Computed values

Task: estimate the hybrid DFT (HSE06) result for a (110)-oriented film of Rh4RuHf5 (ca. 9 Å thick).
Answer: near-Fermi-level density of states (DOS, window half-width ≈ 0.2 eV) 0.365 states/eV per atom

Task: estimate the DFT (LDA) result for P substituting for Se (3-fold site) in SrMo6Se8 (R-3) (1 in 16) (remark: doubtful: it includes the strain energy of another functional's geometry).
Answer: substitutional energy 1.1 eV

Q: What does BEEF-vdW give for a bromine-on-sulfur substitution in PtY6Te3S2 (C2/m, no. 12) (1 out of 8)?
A: The near-Fermi-level density of states (DOS, window half-width ≈ 0.4 eV) is 0.471 states/eV per atom.

Task: estimate the DFT (r2SCAN) result for a cobalt-on-copper substitution in Cu4Ni4Sr3 (I-42m, no. 121) (1 out of 12).
Answer: a-axis length 7.392 Å, cell length c 7.388 Å, average nearest-neighbor distance at the 4-coordinate dopant site 2.372 Å and lattice volume change on a per-atom basis 0.148 %

Q: What does HISS give for a (010) slab of V2Sc2O7 (C2/m, no. 12) (4.4-Å-thick slab)?
A: The EA is 1.8 eV.

Q: What does DFT-PBEsol give for Fe substituting for Pt in MnCo3PtNi3 (Pmm2) (1 in 4)?
A: The a-axis length is 3.507 Å, the cell parameter along the b axis is 3.550 Å, the cell length c is 7.131 Å, the average nearest-neighbor distance at the 12-coordinate dopant site is 2.479 Å and the lattice volume change on a per-atom basis is -1.294 %.

Task: estimate the hybrid DFT (HSE06) result for Al5PSb4 (I-4).
Answer: calculated E_gap 1.8 eV

Q: What does DFT (r2SCAN) give for Hg2MgSTeSe (Cm, no. 8)?
A: The enthalpy of formation is -0.6 eV per atom.